DFT results

- hydroxyl-terminated alpha-Al2O3(0001) with 5.1 terminal and 5.1 bridging OH groups per square nanometer, N atom (in C2H8N, which has no bond to the surface; bonded to 2 H and 2 C; donating 2 H bonds to O) of reacted HNMe2 (turned into C2H8N (with H from the slab, with no bond to the surface)), coverage 0.73 per nm²: r2SCAN ΔSCF on r2SCAN+rVV10 geometries (remark: other products may be lower) EB(N 1s) (adsorbate-free surface E_vac = 0, calibrated to one experimental line) 407.49 eV
- beta-Si3N4 (0001) (clean surface), surface N atom (bonded to H and 2 Si; 0.3 Å below the adsorbate-free surface's top heavy atom) beside reacted Pt(MeCp)Me3 (split into C9H15Pt (on N and Si) and H (on N)), coverage 0.67 per nm²: HSE06 ΔSCF on r2SCAN+rVV10 geometries (remark: its lab check passed, but had no case like this; the surface is metastable, as it has a lower form; other products may be lower) EB(N 1s) (adsorbate-free surface E_vac = 0, calibrated to one experimental line) 403.55 eV, nitrogen 1s core-electron binding energy shift (ΔCEBE) from the same level in the substrate 0.89 eV
- amorphous layers of HfO2 and SiO2 between TiN(001) contacts with 1.7 × 10¹⁴ cm⁻² of additional oxygen, N atom (bonded to 6 Ti at 2.09 to 2.13 Å; 3.5 Å from the defect's centre; 2.1 Å into the electrode from the electrode's outer plane against the amorphous HfO2) at interstitial H (3.2 Å into the electrode from the electrode's outer plane against the amorphous HfO2) in a stack: LAK ΔSCF on r2SCAN geometries (remark: atoms' shifts narrowly missed their lab check; one small model of the interface; the stack has a lower, rebuilt form) N 1s core-electron binding energy (CEBE) from the Fermi level, with one-line calibration to experiment 397.17 eV, ΔBE of N 1s (reference: mean line inside the electrode, defect absent) 0.06 eV
- (101) face of alpha-cristobalite SiO2 carrying 4.9 hydroxyls per square nanometre as single silanols, N atom (in NH; bonded to H, and to O of the surface; accepting an H bond from O) of reacted atomic N (turned into NH (with H from the slab, on O)), coverage 0.61 per nm²: r2SCAN ΔSCF on r2SCAN+rVV10 geometries (remark: its lab check passed, but had no case like this; other products may be lower; less sure, as electrons probably drifted into a level that the hole pulls down; about the mean of a spin-split line) EB(N 1s) (adsorbate-free surface E_vac = 0, calibrated to one experimental line) 406.78 eV
- (111)-oriented TiN with one NH on every N site of the next growth layer, surface N atom (bonded to 2 H and 3 Ti; donating 2 H bonds to O; 0.1 Å above the adsorbate-free surface's top heavy atom) beside reacted MeSO3H (split into CH3O3S (with no bond to the surface) and H (on N)), coverage 1.08 per nm²: RPBE ΔSCF on r2SCAN+rVV10 geometries (remark: its lab check passed, but had no case like this; an idealized termination; other products may be lower) EB(N 1s) (EF = 0, calibrated to one experimental line) 397.59 eV, nitrogen 1s core-electron binding energy shift (ΔCEBE) from the same level in the substrate 0.37 eV
- monoclinic HfO2(001) film with TaN(001) top and bottom electrodes, N atom (bonded to 3 Ta at 2.06 to 2.68 Å and 2 Hf at 2.10 to 2.15 Å; 0.8 Å from the defect's centre; 1.5 Å into the monoclinic HfO2(001) from the electrode's outer plane) at an O vacancy (1.9 Å into the monoclinic HfO2(001) from the electrode's outer plane) in a stack: LAK ΔSCF on r2SCAN geometries (remark: atoms' shifts narrowly missed their lab check; one small model of the interface; the stack has a lower, rebuilt form; atoms move off their sites) N 1s core-electron binding energy (CEBE) from the Fermi level, with one-line calibration to experiment 396.96 eV, ΔBE of N 1s (reference: mean line inside the electrode, defect absent) -0.67 eV
- amorphous Si2N2O surface bearing 1.7 NH2, 3.4 OH and 3.4 NH nm⁻², surface N atom (bonded to 2 Si, and to C of the adsorbate; 2.7 Å below the adsorbate-free surface's top heavy atom) beside reacted CF2 (inserted into a surface Si-N bond), coverage 0.85 per nm²: HSE06 ΔSCF on r2SCAN+rVV10 geometries (remark: its lab check passed, but had no case like this; one small patch, and a learned potential made the glass; the surface is metastable, as it has a lower form; other products may be lower) EB(N 1s) (adsorbate-free surface E_vac = 0, calibrated to one experimental line) 403.24 eV, nitrogen 1s core-electron binding energy shift (ΔCEBE) from the same level in the substrate 0.97 eV
- hydroxylated anatase TiO2(001) surface (4.7 terminal OH/nm²), N atom (bonded to 2 H and C, and to Ti of the surface) of intact adsorbed BuNH2, coverage 0.78 per nm²: PBEsol ΔSCF on r2SCAN+rVV10 geometries (remark: the real surface's full reconstruction is left out; at best metastable, as a reacted form is lower) EB(N 1s) (adsorbate-free surface E_vac = 0, calibrated to one experimental line) 405.28 eV
- a-InGaZnO4 functionalized with OH at 6.9 groups/nm², N atom (in C12H33N4Zr; bonded to H, 2 C and Zr) of reacted Zr(NEtMe)4 (turned into C12H33N4Zr (with H from the slab, on Ga and O)), coverage 0.43 per nm²: r2SCAN ΔSCF on r2SCAN+rVV10 geometries (remark: its lab check passed, but had no case like this; one small patch, and a learned potential made the glass; the surface is metastable, as it has a lower form; other products may be lower) EB(N 1s) (adsorbate-free surface E_vac = 0, calibrated to one experimental line) 404.33 eV
- fluorine-passivated Si(100)-2×1 surface with a single F on every dimer atom, N atom (bonded to 2 C and Hf; N-C 1.45 Å, N-Hf 2.00 Å) of intact adsorbed HfCp(NMe2)3, coverage 0.85 per nm²: HSE06 ΔSCF on r2SCAN+rVV10 geometries (remark: its lab check passed, but had no case like this; partly dissociated, with a bond stretched by over 18%; at best metastable, as a reacted form is lower) EB(N 1s) (adsorbate-free surface E_vac = 0, calibrated to one experimental line) 403.97 eV
- amorphous HfO2 with 6.7 F per nm², N atom (bonded to N and O) of intact adsorbed N2O, coverage 0.84 per nm²: PBEsol ΔSCF on r2SCAN+rVV10 geometries (remark: its lab check passed, but had no case like this; one small patch, and a learned potential made the glass; the surface is metastable, as it has a lower form; less sure, as electrons probably drifted into a level that the hole pulls down) EB(N 1s) (adsorbate-free surface E_vac = 0, calibrated to one experimental line) 411.39 eV
- AlN(10-10), with one F on each top Al and one H on each top N, N atom (bonded to 2 C and Hf; one of 3 alike) of intact adsorbed Hf(NMe2)4, coverage 1.08 per nm²: HSE06 ΔSCF on r2SCAN+rVV10 geometries (remark: its lab check passed, but had no case like this) EB(N 1s) (adsorbate-free surface E_vac = 0, calibrated to one experimental line) 403.64 eV, nitrogen 1s core-electron binding energy shift (ΔCEBE) from the same level in the substrate 0.07 eV
- bare, distorted (100) surface of cubic TaN, N atom (in C12H30N4W; bonded to 2 C and W) of reacted W(NtBu)2(NMe2)2 (split into C10H24N3W (on N and Ta) and C2H6N (on Ta)), coverage 0.65 per nm²: r2SCAN ΔSCF on r2SCAN+rVV10 geometries (remark: its lab check passed, but had no case like this; the thin slab distorts; the surface is metastable, as it has a lower form; the slab is probably too thin, so it may be 0.4 eV off; other products may be lower; the hole is probably overscreened in this small cell) EB(N 1s) (EF = 0, calibrated to one experimental line) 398.81 eV, nitrogen 1s core-electron binding energy shift (ΔCEBE) from the same level in the substrate 0.39 eV, N 1s final-state shift vs. the substrate line 1.11 eV
- clean GaN(10-10), surface N atom (bonded to 3 Ga, and to Al of the adsorbate; level with the adsorbate-free surface's top heavy atom) beside intact adsorbed AlMe2Cl, coverage 1.01 per nm²: PBEsol ΔSCF on r2SCAN+rVV10 geometries (remark: its lab check passed, but had no case like this; at best metastable, as a reacted form is lower) EB(N 1s) (adsorbate-free surface E_vac = 0, calibrated to one experimental line) 401.86 eV, nitrogen 1s core-electron binding energy shift (ΔCEBE) from the same level in the substrate -0.22 eV
- (0001) face of ruthenium with 25% of its hcp hollows filled by oxygen in a 2×2 superstructure, N atom (bonded to H, C and Si; donating an H bond to O; one of 2 alike) of intact adsorbed SiH2(NHtBu)2, coverage 0.57 per nm²: PBEsol ΔSCF on r2SCAN+rVV10 geometries (remark: its lab check passed, but had no case like this; at best metastable, as a reacted form is lower) EB(N 1s) (EF = 0, calibrated to one experimental line) 397.86 eV
- monoclinic ZrO2(-111) hydroxylated to 4.5 bridged OH groups/nm², N atom (bonded to 3 H, and to Zr of the surface; donating an H bond to O) of intact adsorbed NH3, coverage 0.75 per nm²: PBEsol ΔSCF on r2SCAN+rVV10 geometries (remark: its lab check passed, but had no case like this; a bond of the surface opens) EB(N 1s) (adsorbate-free surface E_vac = 0, calibrated to one experimental line) 404.30 eV